Ga4AlN3P2 in C2, In substituting for Ga (4-fold site), 1 in 12 by WC (remark: doubtful: it includes the strain energy of another functional's geometry) -> substitution energy 1.0 eV